First-principles data

GeO6Sr2Zr [Fm-3m]
functional: HSE06 hybrid DFT
calculated minimum vertical gap between the valence and conduction bands: 5.93 eV
bandgap calculated with spin–orbit coupling (SOC): 5.90 eV